When a surface Zn atom (bonded to 4 O, and to N of the adsorbate; 1.1 Å below the adsorbate-free surface's top heavy atom) beside the adsorbed product of the step O-H* + Sn(iPr)(NMe2)3 → O-Sn(iPr)(NMe2)2* + HNMe2 on hydroxyl-covered wurtzite-type ZnO(0001) bearing 5.6 bridge-bonded OH groups per square nanometer (surface coverage 0.92 nm⁻²) is calculated with r²SCAN ΔSCF on r²SCAN+rVV10 geometries (remark: its lab check passed, but had no case like this; the slab has an unscreened polarization field; the product may have lower forms), the final-state (screening) part of the Zn 2p3/2 shift (relative to the substrate's own line) is 0.08 eV.